First-principles data

## Ir self-diffusion in bulk fcc Ir
RPBE results
remark: the same calculation in r2SCAN missed its lab check
Q$_d$, including any defect formation: 4.07 eV

## uncovered (110) face of molybdenum, O atom (bonded to 3 Mo of the surface) of reacted MeSO3H (split into CH3OS (on Mo), O (on Mo) and OH (on Mo)), surface concentration Γ = 0.89 nm⁻²
r2SCAN ΔSCF on r2SCAN+rVV10 geometries results
remark: its lab check passed, but had no case like this; other products may be lower
O 1s binding energy (referenced to the Fermi level, calibrated to one measured line): 530.14 eV

## zinc-blende BN, F diffusing interstitially, path: the lowest for long-range travel, charge +1
DD-r2SCAN results
remark: depends on the cell's size; not checked against measurements
migration barrier E$_m$: 1.64 eV
volume of migration, defined as +∂E$_m$/∂p: 2.7 Å3
strain derivative of the migration barrier for biaxial strain in the (001) plane (tensile positive), minimum over orientations: -159 meV/%
dE_m/dε for in-plane biaxial strain, (001) plane (ε > 0 in tension, max. over orientations): -12 meV/%
minimum strain derivative of the migration barrier over orientations, uniaxial stress along [110] (tensile strain positive): -192 meV/%
(∂E$_m$/∂ε)_max over orientations, uniaxial stress along [110], tension positive: 179 meV/%

## indium zinc oxide (amorphous, 1 In per 2 Zn), O atom (bonded to 2 In and 2 Zn; 3.16 Å from the defect) at an O vacancy holding one H (charge +1; as H on metal; the missing O was bonded to 4 In; nearest metals In at 1.9 Å, In at 2.2 Å, In at 2.5 Å, Zn at 2.9 Å and In at 2.9 Å)
LAK on r2SCAN geometries results
remark: such values missed their lab check; a learned potential made the glass
NQCC C_Q for ¹⁷O: 2.53 MHz

## process AlHBr(g) + e⁻ → AlBr(g) + H⁺(g) + 2e⁻
PBE0-D3(BJ)//ωB97X-D3(BJ) results
remark: not checked against measurements
thermochemical threshold at 0 K: 15.19 eV

## an O vacancy near the interface of monoclinic HfO2(001) on amorphous SiO2, 3.4 Å into the monoclinic HfO2 from interface 1, at a site bonded to 3 Hf
r2SCAN meta-GGA results
remark: one site in one model; one charge is only metastable; the same calculation in HSE06 missed its lab check
(0/-1) charge transition level above the VBM of monoclinic HfO$_2$: 4.63 eV

## bare Ru(0001), Cl atom (in ClMoO2; bonded to Mo) of the adsorbed product of the step MoO2Cl2 → MoO2Cl* + Cl*, coverage 0.99 per nm²
r2SCAN+rVV10 results
remark: the product may have lower forms
Cl–Mo bond length: 2.27 Å
vertical distance above the highest heavy atom of the adsorbate-free surface: 3.8 Å

## amorphous SiO2 with 4.1 OH per nm², etch step (*O)3Si(OH) + HCl(g) → (*O)2SiCl(OH) + *OH (HCl breaking the Si-O back bond), at a site where one Si atom starts bonded to O at 1.59, O at 1.61, O at 1.64, O at 1.65 Å, 1.45 nm² cell
transition-state theory on ωB97M-V//r2SCAN+rVV10 with a CCSD(T) cluster correction results
remark: r2SCAN+rVV10 missed its lab check on barriers; one patch of a glass that a learned potential made; one site of one small amorphous model; the surface is metastable, as it has a lower form
log10 of the reaction rate per free site (s⁻¹) from the gas at 1 Torr and 25 °C: -15.1
log10 of the reaction rate per free site (s⁻¹) from the gas at 1 Torr and 250 °C: -7.7
log10 of the reaction rate per free site (s⁻¹) from the gas at 1 Torr and 600 °C: -3.8
log10(k/s⁻¹) from the adsorbed state at 25 °C: -11.0
log10(k/s⁻¹) from the adsorbed state at 250 °C: -1.1
log10(k/s⁻¹) from the adsorbed state at 600 °C: 4.2

## Al(CH$_3$)$_3$Br adsorbed on the Al-terminated Al$_3$Ti(110) surface
RPBE//rev-vdW-DF2 results
remark: the same calculation in rev-vdW-DF2 missed its lab check
formation energy w.r.t. Al(s) + HBr(g) + CH$_4$(g) + H$_2$(g): 0.90 eV

## Cu$_2$O(100) with 5.6×10¹⁴ cm⁻² bridging OH (copper native oxide model), reaction WCl5 → WCl4* + Cl* (with one of the surface's O pulled off it and onto the W, so that the unit has no bond to the surface), simulation cell cross-section 1.43 nm²
r2SCAN+rVV10 results
remark: other bonds change too
newly formed W-O bond length in the product: 1.73 Å
newly formed Cl-Cu bond length in the product: 2.14 Å

## Si2=N• dangling bond near the Si$_3$N$_4$/Si(001) interface, distance from interface 1 into the amorphous Si$_3$N$_4$: 0.4 Å
r2SCAN meta-GGA results
remark: one site in one model; the defect moves or rebonds away from this site; the same calculation in HSE06 missed its lab check
Fermi energy relative to the Si VBM at which charge states 0 and -1 are equally stable: 0.34 eV

## gas-phase reaction MoH2Cp2 + Si(OH)2(OSiH3)2 → MoH(OSi(OH)(OSiH3)2)Cp2 + H2, second reactant: a molecular model of a geminal silanol; surface modeled: silica
transition-state theory with Eckart tunneling on PW6B95-D3(BJ)//ωB97X-D3(BJ) results
remark: not checked against measurements
log10 of the high-pressure-limit rate constant (cm³ molecule⁻¹ s⁻¹) at 100 °C: -36.5
log10 of the high-pressure-limit rate constant (cm³ molecule⁻¹ s⁻¹) at 200 °C: -32.2
log10 of the high-pressure-limit rate constant (cm³ molecule⁻¹ s⁻¹) at 300 °C: -29.4
log10 of the high-pressure-limit rate constant (cm³ molecule⁻¹ s⁻¹) at 400 °C: -27.4

## 2,2,6,6-tetramethyl-3,5-heptanedione (enol) adsorbed on hydroxylated monoclinic HfO2(-111), with 2.3 terminal OH and 2.3 bridging OH per nm², coverage 0.57 per nm², intact
RPBE-D3//r2SCAN+rVV10 results
remark: not checked against measurements; at best metastable, as a reacted form is lower in r2SCAN+rVV10
E$_{slab}$+ads − E$_{slab}$ − E$_{ads}$,free: -1.30 eV

## Zr$_4$Al$_3$ (No. 191)
RPBE + Boltzmann transport results
remark: the same calculation in r2SCAN missed its lab check
electron mean free path λ along a at 295 K, from the ρλ product and the phonon-limited resistivity: 6.40 nm
electron mean free path λ along c at 295 K, from the ρλ product and the phonon-limited resistivity: 7.27 nm
λ$_e$ along a (current-weighted, T = 295 K): 7.20 nm
current-weighted electron mean free path along the c axis at 295 K: 7.76 nm

## the reaction SiHI2* → SiHI* + I* on Si-terminated CoSi2(111)
rev-vdW-DF2 results
remark: this method missed its lab check
E$_{TS}$ − E$_{IS}$, with the adsorbed reactant as initial state: 0.01 eV

## gas-phase reaction HfH4 → HfH3 + H
PBE0-D3(BJ) results
d$_{reactant}$(Hf-H), leaving ligand: 1.832 Å
total Mayer-Wiberg bond order to the leaving ligand: 0.89
relaxed force constant (1/compliance constant) of the scissile bond: 176 N/m
Q$_{Bader}$(L), L = leaving ligand, reactant geometry: -0.57 e
vertical electronic dissociation energy (unrelaxed fragments): 341 kJ mol⁻¹

## gallium zinc oxide (amorphous, 2 Ga per 1 Zn), Ga atom (bonded to 5 O at 1.82 to 2.16 Å), pristine, quenched model 1
LAK on r2SCAN geometries results
remark: such values missed their lab check; a learned potential made the glass; the sign means little, as η is near 1
⁷¹Ga quadrupole coupling C_Q (eQV_zz/h): -21.3 MHz

## gas-phase silylation MoH2Cp2 + Si2H6 → MoH(SiH3)Cp2 + SiH4
ωB97X-D3(BJ) results
Mo–Si internuclear separation for the new bond in the first-listed product: 2.49 Å
Mayer bond order of the first product's new molybdenum–silicon bond: 0.89
Hirshfeld stockholder charge on the first product's molybdenum atom: 0.32 e
length of the newly formed Si–H bond in the second product: 1.48 Å
Mayer bond order between the newly bonded Si and H atoms in the second product: 0.96
charge on the silicon centre in the second product by Hirshfeld partitioning: 0.29 e

## process Y(SiH$_3$)Cl$_2$(g) + e⁻ → Y(SiH$_3$)Cl(g) + Cl⁺(g) + 2e⁻
B2GP-PLYP-D3(BJ)//ωB97X-D3(BJ) results
remark: not checked against measurements
thermochemical threshold at 0 K: 18.19 eV

## process e⁻ + MgH(NH$_2$) → MgH + NH$_2$⁻ (dissociative attachment, gas phase)
r2SCAN-D4//ωB97X-D3(BJ) results
remark: not checked against measurements
thermochemical threshold at 0 K: 2.84 eV

## one Al atom on free-standing monolayer 1H-MoS2 with two S vacancies, one in each face and as close as they can be, at 6% biaxial tension, where it lands
r2SCAN+rVV10 results
remark: this method missed its lab check
distance from the sheet's mid-plane: 1.18 Å

## WF6 adsorbed on hydroxylated rutile SnO2(110), with 4.7 terminal OH and 4.7 bridging OH per nm², coverage 0.78 per nm², intact
r2SCAN+rVV10 results
minimum W-O distance between adsorbate W and surface O: 2.05 Å
shortest O-H···F hydrogen bond length, from surface H to acceptor F: 1.75 Å
largest change in W-F bond length on adsorption: 0.107 Å

## 4H-SiC, Mg–H complex (Mg$_{\mathrm{Si}}$–H$_{\mathrm{i}}$), 4H polytype, charge 0, C1 but nearly Cs symmetry, local vibrational mode: the highest of 3, mainly a stretch of C-H
RPBE at r2SCAN's lattice results
remark: rough, as the stretch pulls hard on its neighbours
harmonic vibrational frequency (96-site supercell, single k-point): 2967 1/cm

## La$_2$Al$_2$I (No. 194), cell and coordinates from the r²SCAN meta-GGA
LAK results
remark: without dispersion, so weakly bound layers or chains may lie too far apart
Fermi velocity averaged over the Fermi surface: 5.36 ×10⁵ m/s

## indium zinc oxide (amorphous, 1 In per 5 Zn), Zn atom (bonded to 5 O; 2.51 Å from the defect) at interstitial H (charge +1; as a hydroxyl; nearest metals Zn at 2.4 Å, Zn at 2.5 Å, Zn at 2.6 Å, Zn at 2.6 Å and Zn at 2.7 Å)
LAK on r2SCAN geometries results
remark: such values missed their lab check; a learned potential made the glass; includes a lasting rearrangement of the glass
C_Q (e²qQ/h) of ⁶⁷Zn: 18.7 MHz

## the second transition state in the aqueous cleavage of the Ge-Ge bond of Ge(GeH3)2F-GeH3 (a cluster model of germanium) by F⁻, 3 further explicit waters, etchant at 1 mol/L, associative path; at this point: Ge-O forms and Ge-Ge breaks
ωB97M-V/SMD//B3LYP-D4 results
remark: the vibrations don't confirm a saddle
bond order (Wiberg) of the Ge–Ge linkage to the departing fragment: 0.15
IAO partial charge of the central Ge: 0.93 e
IAO partial charge of the leaving germanium atom: -0.37 e
Wiberg bond order of the Ge–O bond being formed: 0.09

## amorphous phase of Si$_2$N$_2$O, reaction Si-O + NH3 → Si-NH2 + H-O of one molecule with one Si-O bond, representative scissile bond of 1.61 Å, attacked Si center bearing 3 O and 1 N, departing O 2-fold coordinated by Si with a bond angle of 122°
PBE0-D3(BJ) on r2SCAN+rVV10 geometries results
remark: a learned potential made the glass
calculated band gap at Γ of the host cell before the molecule is added: 5.91 eV
calculated E$_g$ (supercell, Γ, pre-reaction complex): 6.03 eV

## fifth transition state in the aqueous cleavage of the Si-N bond of Si(SiH3)(NH2)2-NHSiH3 (a cluster model of silicon-rich nitride) by HF2⁻, 3 further explicit waters, etchant at 1 mol/L, associative path; at this point: Si-N breaks
B3LYP-D4/C-PCM results
distance between the central Si and the leaving N: 2.619 Å
magnitude of the imaginary vibrational frequency: 79 1/cm

## K single atom + V_S(top) in free-standing 1T-TiS$_2$ monolayer, adsorbed from below
r2SCAN+rVV10 results
remark: this method missed its lab check
out-of-plane position relative to the sheet center plane: -3.68 Å

## clean (110) facet of W, reaction [S]* + Hf(NMe2)4 → NMe2* + [S]Hf(NMe2)3* (Hf(NMe2)4 = tetrakis(dimethylamido)hafnium) at a full inhibitor layer of butanethiol (bound by BuSH → C4H9* + S* + ½ H2; 2.7 per nm²), simulation cell cross-section 1.48 nm²
r2SCAN+rVV10 results
remark: not checked against measurements
energy change of reaction from isolated reactants to adsorbed products: -0.02 eV

## gas-phase reaction [VCl4]2 → 2 VCl4
PBE0-D3(BJ) results
remark: not checked against measurements; a ground state's spin is unsure; the dimer is a loose pair
heat of dissociation at 298 K: 12.7 kJ mol⁻¹
ΔS(298 K, 1 bar) for the reaction: 149 J/(mol K)

## the gas-phase reaction SnCl3(SH) → SnCl3 + SH
a collision-limit estimate on CCSD(T)//PBE0-D3(BJ) results
remark: not checked against measurements
log10 of the upper limit to the high-pressure-limit rate constant (s⁻¹) at 200 °C: -13.6
log10 of the upper limit to the high-pressure-limit rate constant (s⁻¹) at 300 °C: -8.2
log10 of the upper limit to the high-pressure-limit rate constant (s⁻¹) at 400 °C: -4.4